We ran RPBE//rev-vdW-DF2 on the reaction AlH(Cp)* → AlH* + (Cp)* on Al/Ru-terminated RuAl(110) (remark: this method puts whole depositions too far uphill; an adsorbate's ring lies on the surface, and has nearly left its metal) and found that its surface reaction energy ΔE, each adsorbate in its own cell is -0.04 eV.
We ran RPBE//rev-vdW-DF2 on loss of one H atom from adsorbed CH₃CH(CH₃)N to the surface, forming CH₃C(CH₃)N* and H*, on Al-terminated Ni₂Al₃(101̄1) (remark: not checked against measurements) and found that its surface reaction energy ΔE, each adsorbate in its own cell is 0.19 eV.
We ran rev-vdW-DF2 on the elementary step SiHF₂* + * → SiF₂* + H* on Rh(100) (remark: not checked against measurements) and found that its surface reaction energy ΔE, each adsorbate in its own cell is -1.08 eV.
We ran r2SCAN+rVV10//rev-vdW-DF2 on decomposition of adsorbed CHCHCCCHCHC to adsorbed CCHCHCC and adsorbed C₂H₂ on the Ir(100) surface (remark: not checked against measurements) and found that its surface reaction energy ΔE, each adsorbate in its own cell is -0.14 eV.
We ran rev-vdW-DF2 on the reaction SiCl2CH2CHCH2* → SiClCH2CHCH2* + Cl* on Ni/Si-terminated NiSi(010) (axes b < a < c) (remark: not checked against measurements) and found that its surface reaction energy ΔE, each adsorbate in its own cell is -0.17 eV.
We ran r2SCAN+rVV10//rev-vdW-DF2 on the elementary step CCHCHC(O)CCHCHC* + * → CCHCHCCCHCHC* + O* on Pt(111) (remark: not checked against measurements) and found that its surface reaction energy ΔE, each adsorbate in its own cell is 0.36 eV.
When the elementary step CH₃O* → CH₃* + O* at the Co/Si-terminated (110) surface of CoSi₂ is calculated with optB88-vdW//rev-vdW-DF2 (remark: not checked against measurements), the surface reaction energy ΔE, each adsorbate in its own cell is -1.03 eV.
We ran r2SCAN+rVV10//rev-vdW-DF2 on the reaction SiIOCH3* → SiOCH3* + I* on Si-terminated ZrSi2(021) (axes c < a < b) (remark: not checked against measurements) and found that its surface reaction energy ΔE, each adsorbate in its own cell is -0.97 eV.